Calculated properties

The (P_N–Mg_Ga) defect complex in Ga1 N1 (charge 0, spin 1/2, about C3v symmetry, nucleus: Ga with 4 N at 1.94 to 1.95 Å, 4.6 Å from the atom with the most spin, mean of 6 alike) was studied in PBEsol on HSE06 geometries, where its ⁶⁹Ga quadrupolar coupling constant CQ equals 2.47 MHz and its Voronoi spin population of the atom equals 0.001 electrons.
The (Be_Ga–Be_Ga) defect complex in monoclinic Ga2O3 (charge -1, spin 1/2, on the Ga site with 4 O at a mean 1.84 Å and the Ga site with 4 O at a mean 1.84 Å, about Cs symmetry, nucleus: Ga with 4 O at 1.83 to 1.87 Å, 3.45 Å from the atom with the most spin, mean of 2 alike) was studied in HSE06, where its ⁶⁹Ga quadrupolar coupling constant CQ equals 18.5 MHz, its ηQ equals 0.54, its Voronoi spin population of the atom equals -0.001 electrons and its site-projected net spin of p character (PAW sphere) equals -0.001 electrons.